Calculated properties

Q: What does r2SCAN molecular dynamics give for the recoil ejection of Hf from the surface of reconstructed clean monoclinic HfO2(001) after replacing O with S at a density of 8.5 per nm² (one trajectory following a 14.1 eV push of Hf directly away from the surface along its normal, 2 Hf-O and 4 Hf-S bonds holding it, 1.38 Å beneath the uppermost atom, 1.06 nm² cell at 0 K) (remark: may be off, as the trajectory didn't conserve energy well)?
A: The potential energy gain after 123.25 fs is 7.94 eV, the potential energy gain after 153.25 fs is 9.68 eV, the potential energy gain after 204.25 fs is 10.20 eV and the potential energy gain after 303.25 fs is 10.24 eV.